DFT results

[r²SCAN] NaBa2LaF8 in I-4m2: quadrupole coupling size (La) = 5.74 MHz, highest NQR line (La) = 1.23 MHz, field gradient Vzz (F) = 1.30 ×10²¹ V/m², field gradient's asymmetry (F) = 0.18
[r2SCAN+rVV10] LiBe2AlTe4 in I-42m: quadrupole coupling size (Be) = 0.094 MHz, highest NQR line (Be) = 0.047 MHz, field gradient Vzz (Al) = -0.76 ×10²¹ V/m², field gradient's asymmetry (Al) = 0.00, quadrupole coupling size (Al) = 2.71 MHz, highest NQR line (Al) = 0.813 MHz
[r²SCAN] Cu2PdGe in I-4m2: quadrupole coupling size (Ge) = 6.35 MHz, highest NQR line (Ge) = 1.06 MHz
[r2SCAN+U] Ca2MnO4 in I41/acd: quadrupole coupling size (Mn) = 1.95 MHz, highest NQR line (Mn) = 0.586 MHz
[r²SCAN] Zr2Pt9In in P4/mmm: quadrupole coupling size (In) = 35.1 MHz, highest NQR line (In) = 5.85 MHz
[r²SCAN] Ag3ZnGaAl in P21/m: quadrupole coupling size (Ga) = 19.5 MHz, highest NQR line (Ga) = 10.4 MHz, field gradient Vzz (Al) = -0.49 ×10²¹ V/m², field gradient's asymmetry (Al) = 0.13, quadrupole coupling size (Al) = 1.75 MHz, highest NQR line (Al) = 0.523 MHz
[r2SCAN+U+rVV10] CsMnRhCl6 in P312: quadrupole coupling size (Mn) = 8.89 MHz, highest NQR line (Mn) = 2.67 MHz, field gradient Vzz (Rh) = 0.74 ×10²¹ V/m², field gradient's asymmetry (Rh) = 0.00, field gradient Vzz (Cl) = 16.9 ×10²¹ V/m², field gradient's asymmetry (Cl) = 0.57
[r²SCAN] La2MgPd4Sn3 in P-4m2: quadrupole coupling size (Mg) = 6.22 MHz, highest NQR line (Mg) = 1.87 MHz
[r²SCAN] Ba2RuF8 in C2/m: quadrupole coupling size (Ru) = 183 MHz, highest NQR line (Ru) = 54.8 MHz
[r²SCAN] cesium metaperiodate in Pnma: quadrupole coupling size (I) = 4.16 MHz, highest NQR line (I) = 1.19 MHz
[r2SCAN+rVV10] C6H7ClINO4 in P-1: quadrupole coupling size (I) = 1831 MHz, highest NQR line (I) = 548 MHz, field gradient Vzz (Cl) = 1.34 ×10²¹ V/m², field gradient's asymmetry (Cl) = 0.74, quadrupole coupling size (Cl) = 2.64 MHz, highest NQR line (Cl) = 1.44 MHz
[r²SCAN] VMn2Si6 in C222: quadrupole coupling size (Mn) = 12.5 MHz, highest NQR line (Mn) = 3.60 MHz
[r²SCAN] Ba2Pt6InAs in R-3m: quadrupole coupling size (In) = 393 MHz, highest NQR line (In) = 65.4 MHz, field gradient Vzz (As) = 1.33 ×10²¹ V/m², field gradient's asymmetry (As) = 0.00, quadrupole coupling size (As) = 9.99 MHz, highest NQR line (As) = 5.00 MHz
[r2SCAN+rVV10] EuGa2Se2S2 in Cccm: quadrupole coupling size (S) = 14.9 MHz, highest NQR line (S) = 7.88 MHz
[r²SCAN] BiScS3 in R3c: quadrupole coupling size (Sc) = 1.77 MHz, highest NQR line (Sc) = 0.380 MHz, field gradient Vzz (S) = 6.17 ×10²¹ V/m², field gradient's asymmetry (S) = 0.31, quadrupole coupling size (S) = 10.3 MHz, highest NQR line (S) = 5.26 MHz
[r²SCAN] LaZn11Ga in C2/m: quadrupole coupling size (Ga) = 13.6 MHz, highest NQR line (Ga) = 7.03 MHz
[r2SCAN+rVV10] KSrScBr6 in P-31c: quadrupole coupling size (Sr) = 17.8 MHz, highest NQR line (Sr) = 2.97 MHz, field gradient Vzz (Sc) = -0.22 ×10²¹ V/m², field gradient's asymmetry (Sc) = 0.00, quadrupole coupling size (Sc) = 1.18 MHz, highest NQR line (Sc) = 0.253 MHz
[r2SCAN+U] MgAlVO4 in Imma: quadrupole coupling size (Al) = 1.14 MHz, highest NQR line (Al) = 0.326 MHz, field gradient Vzz (V) = -7.05 ×10²¹ V/m², field gradient's asymmetry (V) = 0.45, quadrupole coupling size (V) = 8.86 MHz, highest NQR line (V) = 1.86 MHz
[r²SCAN] Sr2NiCu6Zn in C2/m: quadrupole coupling size (Ni) = 11.4 MHz, highest NQR line (Ni) = 5.72 MHz, field gradient Vzz (Zn) = -8.82 ×10²¹ V/m², field gradient's asymmetry (Zn) = 0.00, quadrupole coupling size (Zn) = 26.0 MHz, highest NQR line (Zn) = 7.80 MHz
[r²SCAN] NaBe2GaCl6 in C2/c: quadrupole coupling size (Be) = 0.349 MHz, highest NQR line (Be) = 0.185 MHz, field gradient Vzz (Ga) = -2.76 ×10²¹ V/m², field gradient's asymmetry (Ga) = 0.59, quadrupole coupling size (Ga) = 11.4 MHz, highest NQR line (Ga) = 6.04 MHz
[r²SCAN] LuTiSi in P4/nmm: quadrupole coupling size (Ti) = 4.63 MHz, highest NQR line (Ti) = 0.993 MHz, field gradient Vzz (Si) = 0.23 ×10²¹ V/m², field gradient's asymmetry (Si) = 0.00
[r2SCAN+rVV10] KGdTe4 in P4/nbm: quadrupole coupling size (Gd) = 101 MHz, highest NQR line (Gd) = 50.6 MHz, field gradient Vzz (Te) = 71.8 ×10²¹ V/m², field gradient's asymmetry (Te) = 0.20
[r²SCAN] SrNiIn6 in P4/mmm: quadrupole coupling size (Ni) = 4.39 MHz, highest NQR line (Ni) = 2.20 MHz
[r²SCAN] BaCoZnGa2 in P4/mmm: quadrupole coupling size (Co) = 18.7 MHz, highest NQR line (Co) = 4.00 MHz, field gradient Vzz (Zn) = -11.7 ×10²¹ V/m², field gradient's asymmetry (Zn) = 0.00, quadrupole coupling size (Zn) = 34.5 MHz, highest NQR line (Zn) = 10.3 MHz